DFT results

crystal & system & functional & remark & C_Q(¹⁷O) [MHz] \\
\hline
amorphous InGaZnO4 (cooled at 3 K/ps) & O atom (bonded to 1 In and 2 Ga; to 1 In, 2 Ga and 1 Zn without the defect; 2.42 Å from the defect) at an O vacancy (charge 0; the missing O was bonded to 1 In and 2 Ga; nearest metals Ga at 1.7 Å, In at 1.9 Å, Ga at 2.4 Å, In at 3.3 Å and Ga at 3.4 Å) & LAK on r2SCAN geometries & such values missed their lab check; a learned potential made the glass & 3.65 \\